| crystal | symmetry | theory | absolute energy offset of the nearest Weyl/Dirac point from the Fermi energy in HSE06 [eV] | reciprocal-space spacing of the Weyl points (WPs) closest to the Fermi level with the HSE06 hybrid functional [Å⁻¹] | min. E$_{g}$ on a sphere around the nearest Weyl/Dirac node (HSE06) [eV] | log10 of the conduction electron concentration in cm⁻³ at room temperature (HSE06) |
|---|---|---|---|---|---|---|
| lithium palladium antimonide Li$_{3}$Pd$_{4}$Sb | I4/mmm | HSE06 with spin-orbit coupling | 0.73 | 0.00 | 0.005 | 21.6 |